First-principles data

bare Mo(110), surface Mo atom (bonded to 10 Mo, and to N and Ta of the adsorbate; 0.2 Å above the adsorbate-free surface's top heavy atom) beside the adsorbed product of the step Ta(NMe2)5 → Ta(NMe2)4* + NMe2*, coverage 0.89 per nm²
functional: r²SCAN+rVV10
remark: the product may have lower forms
shortest bond length Mo-Mo: 2.68 Å
longest bond length Mo-Mo: 3.23 Å
bond length Mo-N (to the adsorbate): 2.24 Å
bond length Mo-Ta (to the adsorbate): 2.79 Å